Calculations on Nb on Si's site in Mg2Si2AsP3 (C2) (in the growth that favours it most) with r²SCAN with HSE06 band edges yield a defect formation enthalpy with the Fermi energy at midgap of 2.47 eV.

Calculations on the Si vacancy in Cu₂HgS₂SiTe₂ (C2) (under the most favorable growth conditions for the defect) with r²SCAN with HSE06 band edges yield a defect formation enthalpy with the Fermi energy at midgap of 2.11 eV.